According to HSE06, the oxygen self-interstitial in α-Al2O3 (charge -1, spin 1/2, about C2 symmetry, nucleus: Al with 6 O at 1.82 to 2.02 Å, 3.95 Å from the atom with the most spin, mean of 2 alike) (remark: this charge is never the stable one; the isotropic part lacks core polarization) has an isotropic component of the aluminum-27 hyperfine interaction of 8.55 MHz and a ²⁷Al dipolar hyperfine coupling b (A_∥ = a_iso + 2b) of 1.02 MHz.
According to DD-PBE0 on HSE06 geometries, an aluminum-on-nitrogen antisite in Al1 N1 (charge +3, spin 1/2, about C1 symmetry, nucleus: Al with 3 N at 1.83 to 1.87 Å and 1 Al at 2.54 Å, 2.54 Å from the atom with the most spin) (remark: this charge is never the stable one; the isotropic part lacks core polarization) has an isotropic component of the aluminum-27 hyperfine interaction of 100 MHz and a ²⁷Al dipolar hyperfine coupling b (A_∥ = a_iso + 2b) of 12.0 MHz.